Calculated properties

formula & method & remark & ΔE$_{diss}$(0 K) [eV] \\
\hline
dissociation of gaseous SeH(NCO) into SeH and NCO & PBE0-D3(BJ)//ωB97X-D3(BJ) & not checked against measurements & 2.52 \\
vapor-phase elimination of atomic Br from RhOBr$_{2}$ to give RhOBr & CCSD(T)//ωB97X-D3(BJ) & not checked against measurements; some of this molecule's thresholds have a large triples correction & 2.46 \\
gas-phase dissociation TaO(OMe)3 → Ta(OMe)3 + O & PBE0-D3(BJ)//ωB97X-D3(BJ) & not checked against measurements & 7.83 \\
the gas-phase dissociation TiClBr2 → TiBr2 + Cl & ωB97M-V//ωB97X-D3(BJ) & not checked against measurements & 4.31 \\